With PBE+D3(BJ)+SOC, we obtain for GaAl₃B₂As₄P₂ [#8] (remark: doubtful: it includes the strain energy of another functional's geometry) a GaAl₃B₂P₆–GaAl₃B₂As₆ mixing energy (Cm endmembers as reference) of 3.523 meV atom⁻¹.